* polar orthorhombic HfO2, oxygen diffusion via vacancies, charge state +2: CCSD(T) embedded in RPA+ (remark: not checked against measurements) migration barrier (one hop, over the shortest distance, 2.52 Å) 0.59 eV
* InSiO3 (P-31m, #162), C_O center: HSE06 transition level above valence band (+4/+2) 1.46 eV, transition level below conduction band (+4/+2) 2.89 eV, transition level above valence band (+2/0) 2.09 eV, transition level below conduction band (+2/0) 2.26 eV, transition level above valence band (0/-1) 2.17 eV, transition level below conduction band (0/-1) 2.18 eV
* Ti0.25Mg0.75B2 (P6/mmm, #191), randomly substituted solid solution: r2SCAN volume 9.2 Å³/atom
* (100) V2CrKO7 surface (P2/c, #13), terminated by half a plane of K, with O beneath: r2SCAN+U tensile surface stress averaged over directions 0.0 N/m
* wurtzite BeO, diffusion of oxygen-site sulfur via oxygen vacancies, charge state +2: HSE06 migration barrier (within the (0 0 1) plane) 2.53 eV, top of the highest hop in which the guest moves 1.02 eV
* Ca4As3 (Pbam, #55), Te_As center, 4g (0.14, 0.86, 0), in the defect's most favourable growth limit: r2SCAN+rVV10 with HSE06 band edges (remark: further charges may be stable) formation energy with Fermi level in mid gap 0.12 eV
* 4H-SiC (P6_3mc, #186), Si_C–C_i complex: r2SCAN (remark: Si_C–C_i(+2) has rearranged away from the named sites) transition level above valence band (+2/0) 1.87 eV
* (210) rocksalt MgSe surface (Fm-3m, #225), MgSe-terminated, with MgSe beneath, from the bulk band edges: r2SCAN electron affinity 3.03 eV